| Formula | Space group | Theory | D_calc [g/cm3] | Nearest-neighbor distance averaged over all atoms [angstrom] | Average distance from Au to its 11 nearest neighbors [angstrom] |
|---|---|---|---|---|---|
| Zr-Au-Zn compound ZrAuZn | Amm2 | DFT (r2SCAN) | 11.07 | 2.739 | 2.898 |